Calculated properties

rev-vdW-DF2 run on hydroxylated (101) face of α-cristobalite SiO2 with 4.9 OH nm⁻² present as single silanols, band of the bend of OH bonded to Si (mixed with the Si-O stretch of OH bonded to Si; motion of the slab's own bonds; 2 modes per cell) at the reacting site before the step O-HfI3* + H2O → O-HfI2(OH)* + HI (earlier: HfI4 binds at O-H and loses I as HI), 1.6 nm² cell (remark: not checked against measurements) finished: infrared intensity (per cell, field normal to the surface) = 130 km/mol